Within HSE06 + one-dimensional multiphonon theory, Ir incorporated on the Si sublattice in α-quartz silicon(IV) oxide (N↑ − N↓ equivalent to 2 μB at q = +1 and 3 μB at q = 0, higher-lying local minimum at q = +1) (remark: from an extrapolated curve; such values missed their lab check badly, and real capture can be far faster) is found to have a direct multiphonon capture cross-section at 300 K (hole capture at charge 0) of 8.7e-17 cm², a direct multiphonon capture cross-section at 150 K (hole capture at charge 0) of 5.2e-17 cm², a direct multiphonon capture cross-section at 450 K (hole capture at charge 0) of 1.3e-16 cm², a direct multiphonon capture coefficient at 300 K (hole capture at charge 0) of 4.9e-10 cm³/s and an activation energy of the capture cross-section near 300 K (hole capture at charge 0) of 0.02 eV.
Within r²SCAN, an O atom (bonded to 2 In, 1 Ga and 1 Zn; 3.42 Å from the defect) at interstitial H (charge -1; as H on metal; nearest metals In at 1.8 Å, In at 1.9 Å, Ga at 3.1 Å, Ga at 3.2 Å and Zn at 3.4 Å) in amorphous InGaZnO4 (remark: such values missed their lab check; a learned potential made the glass; usually not the lowest form at this charge; includes a lasting rearrangement of the glass) is found to have a quadrupole coupling C_Q of ¹⁷O of -3.16 MHz and a field-gradient asymmetry η of 0.15.
wurtzite AlN alloyed with Y at 16.7% of the cation sites (ε = -1% (biaxial), (0001) film, Al40Y8N48 SQS supercell, collective wurtzite-to-wurtzite inversion via the layered-hexagonal geometry) was studied in HSE06 on r²SCAN+rVV10 geometries (remark: not checked against measurements), where its switching barrier equals 456.6 meV per formula unit.
Within scalar-relativistic r²SCAN, the tellurium–xenon neutral-atom pair in isolation (most stable electronic state found) is found to have a highest occupied orbital energy (0.8 Å apart) of -3.78 eV, a highest occupied orbital energy (0.9 Å apart) of -3.44 eV, a highest occupied orbital energy (1 Å apart) of -3.60 eV, a highest occupied orbital energy (1.1 Å apart) of -3.93 eV, a highest occupied orbital energy (1.2 Å apart) of -4.16 eV and a highest occupied orbital energy (1.3 Å apart) of -4.31 eV.
S incorporated on the Si sublattice in 4H-carborundum (space group P63mc) (at the k site of Si, total magnetic moment 1 μ_B for q = -1 and 0 μ_B for q = -2) was studied in r²SCAN (remark: one charge would lose its carrier to a band; such barriers missed their lab check, and real ones can be far lower), where its classical capture barrier from the configuration-coordinate curves (electron capture at charge -1) equals 0.13 eV and its Marcus capture barrier (electron capture at charge -1) equals 0.12 eV.
A Zn atom (bonded to 3 O and 1 H; to 4 O without the defect; 1.83 Å from the defect) at an O vacancy holding one H (charge +1; as H on metal; the missing O was bonded to 2 Ga and 2 Zn; nearest metals Ga at 1.8 Å, Zn at 2.0 Å, Ga at 2.5 Å, Zn at 2.7 Å and Zn at 2.9 Å) in non-crystalline Ga-Zn oxide of metal composition Ga:Zn = 1:1 was studied in LAK on r²SCAN geometries (remark: such values missed their lab check; a learned potential made the glass), where its quadrupole coupling C_Q of ⁶⁷Zn equals 28.8 MHz.
The reaction Ta(NtBu)(NMe2)3 → Ta(NtBu)(NMe2)2* + NMe2* (Ta(NtBu)(NMe2)3 = (tert-butylimido)tris(dimethylamido)tantalum) at a full inhibitor layer of (dimethylamino)trimethylsilane (bound by SiMe3(NMe2) → SiC5H14N* + ½ H2; 2.0 per nm²) on bare tungsten(110) (supercell area of 1.48 nm²) was studied in r²SCAN+rVV10 (remark: the inhibitors move aside, over an unknown barrier), where its reacting Ta-N distance at the transition state equals 2.87 Å and its reacting N-W distance at the transition state equals 2.43 Å.
SiHI3 adsorbed on Si-terminated NbSi2(10-12) was studied in rev-vdW-DF2 (remark: this method missed its lab check on binding energies; an adsorbate has partly split; some starts fell apart, so it may be short-lived), where its harmonic free energy of adsorption at 10 Pa (200 °C) equals -0.36 eV, its harmonic free energy of adsorption at 10 Pa (300 °C) equals -0.09 eV and its harmonic free energy of adsorption at 10 Pa (400 °C) equals 0.17 eV.
A C atom (bonded to 2 H and 2 C; one of 2 alike) of intact adsorbed BuNH2 on Al2O3 (amorphous, 7.2 surface OH per nm²) (adsorbate coverage of 0.90 per nm²) was studied in r²SCAN ΔSCF on r²SCAN+rVV10 geometries (remark: one small patch, and a learned potential made the glass; the surface is metastable, as it has a lower form), where its core-level C 1s binding energy (from the vacuum level of the adsorbate-free surface, calibrated to one measured line) equals 290.37 eV.
CCCHCHC(C)CC(a) → CHCHCC(a) + CCCC(a) on the ruthenium (10-15) surface was studied in harmonic transition-state theory on rev-vdW-DF2 (remark: this method missed its lab check on barriers), where its log10 of the forward rate constant in s⁻¹ (200 °C) equals 0.8, its log10 of the forward rate constant in s⁻¹ (300 °C) equals 3.1, its log10 of the forward rate constant in s⁻¹ (400 °C) equals 4.7 and its log10 of the backward rate constant in s⁻¹ (300 °C, per site at unit coverages) equals 3.4.
The reaction SiMe3(NMe2) → SiMe3* + NMe2* (dissociative adsorption) on clean β-Si3N4(0001) (surface supercell of 1.50 nm²) was studied in RPBE//r²SCAN+rVV10 (remark: not checked against measurements), where its adsorption energy before reaction (negative if bound) equals -0.66 eV and its reaction energy (from the separated reactants to the product) equals -0.94 eV.
Within transition-state theory on rev-vdW-DF2//r²SCAN+rVV10, the etch step CHF3(g) → CF2 (near the surface, with no covalent bond to it) + F (on 1 Hf) + H (on 1 O) (CHF3 breaking its C-F bond) on pristine monoclinic HfO2(-111) (cell area 1.31 nm²) (remark: not checked against measurements; a lower path may exist) is found to have a log10 of the rate of crossing the barrier in s⁻¹ (from the gas at 1 Torr, per free site, 25 °C) of -4.8, a log10 of the rate of crossing the barrier in s⁻¹ (from the gas at 1 Torr, per free site, 250 °C) of -1.9, a log10 of the rate of crossing the barrier in s⁻¹ (from the gas at 1 Torr, per free site, 600 °C) of -0.1, a log10 of the rate constant of crossing the barrier in s⁻¹ (from the adsorbed state, 25 °C) of -1.9, a log10 of the rate constant of crossing the barrier in s⁻¹ (from the adsorbed state, 250 °C) of 4.5 and a log10 of the rate constant of crossing the barrier in s⁻¹ (from the adsorbed state, 600 °C) of 8.1.
The reaction B-O + HCl → B-Cl + H-O of one molecule with one B-O bond in B- and P-doped silica glass with B:P:Si = 3:2:14 (simulated as Si28B6P4O75) (at one 1.35 Å bond picked for a low product, with the attacked B bonded to 3 O, and the leaving O to 1 B and 1 Si at an angle of 134° to the bond, at the transition state) was studied in r²SCAN+rVV10 (remark: the glass is a bond-switching model; the attacked bond doesn't fully break), where its Bader charge of the attacked B equals 2.42 e, its Bader charge of the leaving O equals -1.54 e, its Bader charge of the molecule's Cl equals -0.72 e and its Bader charge of the transferred H equals 0.67 e.
Within rev-vdW-DF2, adsorbed CHCHCHCHCHCH2CHC on Al-terminated θ-CuAl2(001) is found to have a shortest bond from adsorbate C to surface Al of 1.99 Å and a longest C-C bond length within the adsorbate of 1.54 Å.
Mo((CH3)3CN)2 adsorbed on Mo(321) was studied in RPBE//rev-vdW-DF2 (remark: the same calculation in rev-vdW-DF2 missed its lab check), where its formation energy (against Mo(s), CH4(g), NH3(g) and H2(g)) equals 5.86 eV.
the gas-phase ligand exchange Si(CH3)3(N(CH3)2) + BH3 → SiH(CH3)3 + BH2N(CH3)2 was studied in ωB97X-D3(BJ), where its reaction entropy at 298 K and 1 bar equals 1.2 J/(mol K) and its zero-point contribution to the reaction enthalpy equals 11.4 kJ/mol.
Within HSE, Ga-vacancy-assisted migration of Ga-site Zr in zinc-blende gallium monoarsenide (path: the lowest for long-range travel, charge -2) (remark: a rival form or path lies close; the same calculation in r2SCAN missed its lab check) is found to have a lowest principal value of the saddle's elastic dipole less the ground state's orientation average (positive if it expands the crystal) of -0.6 eV, a middle principal value of the saddle's elastic dipole less the ground state's orientation average (positive if it expands the crystal) of 4.0 eV and a highest principal value of the saddle's elastic dipole less the ground state's orientation average (positive if it expands the crystal) of 8.1 eV.
One Kr atom in amorphous SiBCN with 8 at.% H (Si28B24N54C8H10 model) (most stable site in a single supercell, center 2.6 Å from the nearest unperturbed host atom, shortest guest–host distance d(Kr–H) = 2.64 Å, static) was studied in r²SCAN+rVV10 (remark: the glass is a bond-switching model), where its Bader charge of Kr equals 0.00 e, its largest displacement of an atom of the glass equals 0.09 Å and its strain energy of the glass equals 0.04 eV.
TiSi2 (C54) (110) twin boundary (with c the longest axis and a the shortest) was studied in r²SCAN + Landauer transport (remark: this method missed its lab check on pure metals' clean boundaries; a lower structure may exist), where its specific resistance equals 1.83 fΩ m², its mean electron reflection probability equals 54.5 % and its Landauer conductance per area equals 0.2982 ×10¹⁵ S/m².
The Mo interstitial in B-tantalum(V) oxide was studied in r²SCAN (remark: the spin is unsure; a lower state may be missing), where its unpaired electrons (charge 0) equals 0.0, its local moment on the Mo atom (charge +5, in its PAW sphere) equals 0.79 μB, its local moment on the Mo atom (charge +4, in its PAW sphere) equals 1.52 μB, its local moment on the Mo atom (charge +3, in its PAW sphere) equals 2.17 μB, its local moment on the Mo atom (charge +2, in its PAW sphere) equals 1.54 μB and its local moment on the Mo atom (charge +1, in its PAW sphere) equals 0.80 μB.
An Al vacancy in tetragonal Al3V (vanadium trialuminide) (space group I4/mmm) (Al site (2b) in the TiAl3-type structure) was studied in r²SCAN (remark: its electronic state is unsure), where its relaxation volume (256-site supercell) equals -3.0 Å³ and its distance from the vacant site to the nearest Al atom equals 2.70 Å.
gaseous MoO(NMe2) (name: (dimethylamido)oxomolybdenum) was studied in r²SCAN-D4//ωB97X-D3(BJ) (remark: not checked against measurements), where its vertical ionization energy equals 7.33 eV, its adiabatic ionization energy equals 7.26 eV, its vertical electron affinity equals 0.50 eV, its adiabatic electron affinity equals 0.58 eV and its anion vertical detachment energy equals 0.58 eV.
An O atom (neighbours Ga at 1.90 Å (which has 4 O), Zn at 1.99 Å (4 O), Zn at 2.14 Å (3 O), In at 2.19 Å (5 O); 3.0 Å from the defect) at an O vacancy (charge +1; the missing O was bonded to 2 In and 2 Zn; nearest metals Zn at 2.0 Å, Zn at 2.0 Å, In at 2.5 Å, In at 2.7 Å and Zn at 2.8 Å) in amorphous In-Ga-Zn oxide (In:Ga:Zn = 5:1:3) was studied in LAK on r²SCAN geometries (remark: a learned potential made the glass; it may ionize in a larger cell; this form is never the stable one in HSE06), where its net s spin on the atom (in its PAW sphere) equals 0.008 electrons and its net p spin on the atom (in its PAW sphere) equals 0.040 electrons.
gaseous Mo(CO)4(PF3)⁺ (doublet, cation of: tetracarbonyl(trifluorophosphine)molybdenum) was studied in ωB97X-D3(BJ), where its highest Hirshfeld spin population on one carbonyl ligand equals 0.11 and its Hirshfeld spin population on the trifluorophosphine ligand equals 0.03.